First-principles data

crystal  theory  density ρ [g/cm3]  ΔE vs. competing phases [meV atom⁻¹]  cohesive energy [eV/atom]
α-HfNI  r2SCAN+rVV10  7.45  -118  5.99